When AgSb2TeS3 in R-3m, no. 166 is calculated with r2SCAN+rVV10, the product of resistivity and electron mean free path along the least favourable axis is 65.4 ×10⁻¹⁶ Ω m².
We ran r2SCAN+U+rVV10 on RbTi2Cl8 (rubidium titanium chloride) in P-1, no. 2 and found that its product of resistivity and electron mean free path along the least favourable axis is 408 ×10⁻¹⁶ Ω m² and its degree of transport spin polarisation is 100 %.